First-principles data

| formula | symmetry | method | average DOS within approximately ±0.4 eV of the Fermi level [states/eV per atom] | mixing enthalpy with respect to P6/mmm YB2 and P6/mmm TiB2 [meV per atom] |
|---|---|---|---|---|
| orthorhombic TiYB4 | Pmmm, No. 47 | LDA | 0.244 | 96.77 |